{"formula": "monoclinic HfO2(010) between molybdenum(110) electrodes", "case": "O vacancy (4.0 Å into the monoclinic HfO2(010) from the electrode's outer plane; nearest its centre are Hf at 2.1 Å, Hf at 2.2 Å and Hf at 2.3 Å) in a stack", "xc": "PBEsol on r2SCAN geometries", "remark": "atoms' shifts narrowly missed their lab check; one small model of the interface", "initial-state Hf 4f XPS shift produced by the defect at a single atomic site 2.1 Å from its center [eV]": -0.18, "initial-state Hf 4f XPS shift produced by the defect at a single atomic site 2.2 Å from its center [eV]": -0.25, "initial-state Hf 4f XPS shift produced by the defect at a single atomic site 2.3 Å from its center [eV]": -0.21, "initial-state Hf 4f XPS shift produced by the defect at a single atomic site 2.5 Å from its center [eV]": -0.15, "initial-state O 1s XPS shift produced by the defect at a single atomic site 2.5 Å from its center [eV]": 0.07, "mean initial-state O 1s core-electron binding energy shift (ΔCEBE) induced by the defect on 2 atoms lying 2.6 Å from its centre, the lower in value of 2 classes at that radius [eV]": 0.07}